Simulation summary

compound & symmetry & system & functional & remark & A$_{iso}$(⁶⁹Ga) [MHz] & b(⁶⁹Ga) (axial hf term, A∥ = a + 2b) [MHz] \\
\hline
wurtzite aluminium nitride & P6$_{3}$mc & complex of a calcium substitutional on aluminum and a gallium substitutional on aluminum, charge 0, spin 1/2, about C1 symmetry, nucleus: Ga with 4 N at 1.91 to 1.95 Å, part of the defect, 1.95 Å from the atom with the most spin & HSE & the isotropic part lacks core polarization & -96.4 & 1.49 \\